| Compound | Symmetry | System | Functional | Result |
|---|---|---|---|---|
| trigonal RhAuSn2 | P-3m1 | start: PBEsol | G0W0@PBEsol | lifetime of electrons at 2 eV by G0W0 from PBEsol 8.9 fs; inelastic mean free path of electrons at 2 eV by G0W0 from PBEsol 7.8 nm; lifetime of holes at 2 eV by G0W0 from PBEsol 6.7 fs; inelastic mean free path of holes at 2 eV by G0W0 from PBEsol 1.6 nm; inelastic mean free path of electrons at 5 eV by G0W0 from PBEsol 2.3 nm |
| orthorhombic Ca2GaGe | Amm2 | start: PBEsol | G0W0@PBEsol | lifetime of electrons at 2 eV by G0W0 from PBEsol 4.7 fs; inelastic mean free path of electrons at 2 eV by G0W0 from PBEsol 2.0 nm; lifetime of holes at 2 eV by G0W0 from PBEsol 2.6 fs; inelastic mean free path of holes at 2 eV by G0W0 from PBEsol 1.3 nm; inelastic mean free path of electrons at 5 eV by G0W0 from PBEsol 0.5 nm |
| orthorhombic BaPd2Ge | Pmmn | start: PBEsol | G0W0@PBEsol | lifetime of electrons at 2 eV by G0W0 from PBEsol 4.6 fs; inelastic mean free path of electrons at 2 eV by G0W0 from PBEsol 2.4 nm; lifetime of holes at 2 eV by G0W0 from PBEsol 10.3 fs; inelastic mean free path of holes at 2 eV by G0W0 from PBEsol 1.6 nm; inelastic mean free path of electrons at 5 eV by G0W0 from PBEsol 0.7 nm |
| cubic nickel disilicide | Fm-3m | start: PBEsol | G0W0@PBEsol | lifetime of electrons at 2 eV by G0W0 from PBEsol 10.5 fs; inelastic mean free path of electrons at 2 eV by G0W0 from PBEsol 8.5 nm; lifetime of holes at 2 eV by G0W0 from PBEsol 14.4 fs; inelastic mean free path of holes at 2 eV by G0W0 from PBEsol 8.61 nm; inelastic mean free path of electrons at 5 eV by G0W0 from PBEsol 3.6 nm |
| cubic SrRh2 | Fd-3m | start: PBEsol | G0W0@PBEsol | lifetime of electrons at 2 eV by G0W0 from PBEsol 6.3 fs; inelastic mean free path of electrons at 2 eV by G0W0 from PBEsol 2.8 nm; lifetime of holes at 2 eV by G0W0 from PBEsol 1.7 fs; inelastic mean free path of holes at 2 eV by G0W0 from PBEsol 0.4 nm; inelastic mean free path of electrons at 5 eV by G0W0 from PBEsol 1.0 nm |
| orthorhombic ZrFeCo | Imma | - | G0W0@PBEsol | lifetime of electrons at 2 eV by G0W0 from PBEsol 3.2 fs; inelastic mean free path of electrons at 2 eV by G0W0 from PBEsol 1.0 nm; inelastic mean free path of electrons at 5 eV by G0W0 from PBEsol 0.6 nm; lifetime of holes at 2 eV by G0W0 from PBEsol 3.1 fs; inelastic mean free path of holes at 2 eV by G0W0 from PBEsol 0.5 nm; ratio of majority to minority electrons' paths at 2 eV by G0W0 from PBEsol 2.21 |
| orthorhombic Ba2Pd | Pnma | start: PBEsol | G0W0@PBEsol | lifetime of electrons at 2 eV by G0W0 from PBEsol 2.5 fs; inelastic mean free path of electrons at 2 eV by G0W0 from PBEsol 0.5 nm; lifetime of holes at 2 eV by G0W0 from PBEsol 8.1 fs; inelastic mean free path of holes at 2 eV by G0W0 from PBEsol 0.6 nm; inelastic mean free path of electrons at 5 eV by G0W0 from PBEsol 0.2 nm |
| WAl4 | Cmmm | start: PBEsol | G0W0@PBEsol | lifetime of electrons at 2 eV by G0W0 from PBEsol 5.1 fs; inelastic mean free path of electrons at 2 eV by G0W0 from PBEsol 2.74 nm; lifetime of holes at 2 eV by G0W0 from PBEsol 3.1 fs; inelastic mean free path of holes at 2 eV by G0W0 from PBEsol 1.4 nm; inelastic mean free path of electrons at 5 eV by G0W0 from PBEsol 1.3 nm |